Calculated properties

With DFT (PBEsol), we obtain for an isolated Ir adatom on Mo(100) a nearest Mo neighbor distance in the transition-state geometry of the most favorable hop of 2.35 Å, a vertical distance above the clean surface's outermost atom at the saddle of the minimum-barrier hop of 1.94 Å, a net Bader charge at the saddle point of the lowest-energy hopping path of -0.74 e and a size of the adatom's Hirshfeld spin moment at the activated state of the easiest hop of 0.00 μ_B.